Q: What does LAK on r²SCAN geometries give for a Ga atom (bonded to 4 O; 2.96 Å from the defect) at interstitial H (charge -1; as a hydroxyl; nearest metals Ga at 2.5 Å, Ga at 2.6 Å, Zn at 2.6 Å, Ga at 2.8 Å and Zn at 2.9 Å) in a-InGaZnO4 obtained at a quenching rate of 270 K ps⁻¹ (remark: such values missed their lab check; a learned potential made the glass; it may ionize in a larger cell; metals trap two of the electrons, and in HSE06 such forms are almost never as stable as charge +1)?
A: The quadrupole coupling C_Q of ⁷¹Ga is 16.6 MHz.